With PBEsol ΔSCF on r2SCAN+rVV10 geometries, we obtain for a surface Zn atom (bonded to 2 F and O, and to 2 F of the adsorbate; 2.6 Å below the adsorbate-free surface's top heavy atom) beside reacted MoF6 (split into F5MoO (with O from the slab, on Zn) and F (on Zn)) on fluorinated wurtzite ZnO(10-10) (F coverage 11.9 nm⁻²) (surface concentration Γ = 0.75 nm⁻²) (remark: its lab check passed, but had no case like this; the surface is metastable, as it has a lower form; other products may be lower) a Zn 2p3/2 binding energy shift relative to the substrate peak of 0.84 eV.